Simulation summary

Task: estimate the r2SCAN result for a Fe2Y5(001) slab in C2/c (10.3-Å-thick slab).
Answer: work function 3.19 eV

Q: What does PBEsol give for an In9Rh2(001) slab in P21/c (4.8-Å-thick slab)?
A: The work function is 4.12 eV.

Q: What does PBEsol give for a NTaV2(001) slab in C2/m (11.2-Å-thick slab)?
A: The work function is 3.65 eV.

Q: What does SG4 give for a Mo3Nb2W4(10-10) slab in P-3m1 (7.8-Å-thick slab)?
A: The work function is 3.99 eV.

Q: What does r²SCAN+SOC give for an InLi2Mg(110) slab in Fm-3m (9.4-Å-thick slab)?
A: The work function is 3.64 eV.

Task: estimate the vdW-DF-cx result for an atomically thin sheet of Hf2Se8TaZr in Pm (N = 2 layers).
Answer: work function 5.12 eV

Task: estimate the PBEsol result for the (100) surface of BaAu2ZnIn in I-4m2 (9.0 Å film).
Answer: work function 3.36 eV

Task: estimate the SCAN+rVV10 result for the (10-10) face of kotulskite (PdTe) in P63/mmc (3.6-Å-thick slab).
Answer: work function 4.74 eV

Task: estimate the SOGGA result for the (010) surface of NaMn3O6 in C2/m (16.9 Å film).
Answer: work function 4.33 eV

Task: estimate the LDA result for an atomically thin sheet of MnTe2 in P-3m1 (N = 3 layers).
Answer: work function 4.92 eV

Q: What does r2SCAN give for a Pd5S2(001) slab in C2/c (5.3-Å-thick slab)?
A: The work function is 5.36 eV.

Task: estimate the BLYP result for an Al2AuTi3(010) slab in Cmmm (17.6-Å-thick slab).
Answer: work function 3.74 eV